First-principles data

Task: estimate the rSCAN result for sodium copper fluoride (Na2CuF4) (P21/c) (+2.4% equibiaxial strain in (010)).
Answer: magnetization M 0.1 μ_B/atom